{"formula": "Mo-Ni-Rh compound Mo2NiRh", "sg": "Cmmm", "xc": "PET-OMat-S (machine-learned potential)", "bulk modulus [GPa]": 243}
{"formula": "magnesium cadmium selenide MgCd2Se3", "sg": "Cmc2_1", "case": "under biaxial strain of +2% in the (001) plane, other dimensions fixed", "xc": "PBEsol", "lowest optical phonon at the zone centre (negative if imaginary) [cm⁻¹]": 39.71}
{"formula": "RbKTl2Ag4Te4", "sg": "C2/m", "xc": "PBEsol", "shear modulus (Hill average) [GPa]": 14.44, "Young's modulus (Hill average) [GPa]": 37.32, "Poisson's ratio (Hill average)": 0.292, "longitudinal speed of sound in a polycrystal [km/s]": 2.699, "transverse speed of sound in a polycrystal [km/s]": 1.462}
{"formula": "indium gallium zinc oxide InGaZnO4", "sg": "R3m", "case": "+2% uniaxial deformation along [0001]", "xc": "r2SCAN", "volume [Å³ per atom]": 11.7}
{"formula": "magnesium cadmium zinc selenide MgCdZn2Se4", "sg": "P3m1", "xc": "PBEsol", "mean electron effective mass [electron masses]": 0.10}
{"formula": "Zr2CAs", "sg": "P6_3/mmc", "xc": "LDA", "density of states within about 0.2 eV of the Fermi level [states/eV per atom]": 0.632}
{"formula": "AlB2-type HfB2", "sg": "P6/mmm", "xc": "r2SCAN", "remark": "without LO-TO splitting", "highest zone-center phonon frequency [cm⁻¹]": 816}
{"formula": "full-Heusler MnCo2Al", "xc": "TPSS", "mean Fermi velocity [10⁵ m/s]": 1.596, "spin polarisation near the Fermi level [%]": 83.89, "largest spin moment on one atom [μB]": 2.642}
{"formula": "ZnCN2", "sg": "I-42d", "case": "at 6 GPa", "xc": "MACE-MPA-0 (machine-learned potential)", "remark": "without LO-TO splitting", "highest zone-center phonon frequency [cm⁻¹]": 2165}
{"formula": "W2Mo2Si7Ge", "sg": "I4mm", "case": "external pressure of 1.5 GPa", "xc": "optPBE-vdW", "calculated band gap [eV]": 0.00}
{"formula": "Y2CSe", "sg": "P63/mmc", "xc": "LDA", "density of states within about 0.2 eV of the Fermi level [states/eV per atom]": 0.060}
{"formula": "B4PAsSb2", "sg": "Pmm2", "xc": "r2SCAN+D3(BJ)", "calculated smallest direct gap [eV]": 0.400}
{"formula": "AsSeBr", "sg": "P21/m", "xc": "rVV10", "lowest optical phonon at the zone centre (negative if imaginary) [cm⁻¹]": 62.61}
{"formula": "AsNO", "sg": "P3_2", "case": "with the lattice vectors of PNO", "xc": "HSE06", "calculated smallest direct gap [eV]": 4.588}
{"formula": "hafnium ruthenium phosphide HfRu2P2", "sg": "I4/mmm", "xc": "PBEsol", "volume [Å³ per atom]": 14.3}
{"formula": "barium thallium indium antimonide Ba4Tl3InSb4", "sg": "Cm", "xc": "AK13", "remark": "doubtful", "mean electron effective mass [electron masses]": 0.63}